| Formula | Symmetry | System | Theory | Quadrupole coupling eQVzz/h of ²⁷Al [MHz] | Net spin on the atom (in its Voronoi cell) [electrons] |
|---|---|---|---|---|---|
| wurtzite AlN | P63mc | Zn on Al's site next to a vacancy of Al, charge -1, spin 3/2, about Cs symmetry, nucleus: Al with 4 N at 1.86 to 1.89 Å, 5.02 Å from the atom with the most spin, mean of 2 alike | PBEsol on HSE06 geometries | -3.14 | 0.002 |